{"formula": "Hf2FeC2", "sg": "I4/mmm, No. 139", "xc": "DFT-r2SCAN", "energy of formation [eV per atom]": -0.7}
{"formula": "Zn3NiS5", "sg": "Pmn2_1, No. 31", "xc": "r2SCAN+rVV10", "energy of formation [eV per atom]": -0.8}
{"formula": "HgAs2S4", "sg": "P21/c", "xc": "DFT-r2SCAN", "energy of formation [eV per atom]": -0.2}
{"formula": "TaFeAl2", "sg": "Cm", "xc": "DFT-r2SCAN", "energy of formation [eV per atom]": -0.2}
{"formula": "YAl3Se6", "sg": "P1, No. 1", "xc": "r2SCAN+rVV10", "energy of formation [eV per atom]": -1.3}
{"formula": "Hf4FeC3", "sg": "P6_3/mmc, No. 194", "xc": "DFT-r2SCAN", "energy of formation [eV per atom]": -0.7}
{"formula": "monocalcium aluminate (CaAl2O4)", "sg": "P2_1/c, No. 14", "experiment": "formation enthalpy = -2327 kJ/mol (298 K)", "xc": "DFT-r2SCAN", "energy of formation [eV per atom]": -3.3}
{"formula": "TmB18C3", "sg": "Imm2, No. 44", "xc": "DFT-r2SCAN", "energy of formation [eV per atom]": -0.2}
{"formula": "Cu2Co3O4", "sg": "P1", "xc": "r2SCAN+U", "energy of formation [eV per atom]": -0.9}
{"formula": "C5N4", "sg": "R3c, No. 161", "xc": "r2SCAN+rVV10", "energy of formation [eV per atom]": 0.7}
{"formula": "AlB4O7F", "sg": "Pmmn, No. 59", "xc": "DFT-r2SCAN", "energy of formation [eV per atom]": -2.7}
{"formula": "CaNiSnN2", "sg": "P21/m", "xc": "DFT-r2SCAN", "energy of formation [eV per atom]": -0.4}